DFT results

Compound, Space group, Case, Functional, Result
Mn3Ti8N12, "C2/m, #12", -, PBEsol, density 5.52 g/cm³; energy above competing phases 48 meV/atom; states at Fermi level 0.35 per eV per atom
AgTiF6, P4/m, -, HSE06, calculated least direct gap 2.92 eV
AgInZrTe4, Pm, no spin, r2SCAN+rVV10, density 6.04 g/cm³; cohesive energy 3.71 eV/atom; states at Fermi level 0.075 per eV per atom
Fe3Si4O12, "P1, #1", -, r2SCAN+U+rVV10, shear modulus 33.2 GPa; Young's modulus 87.4 GPa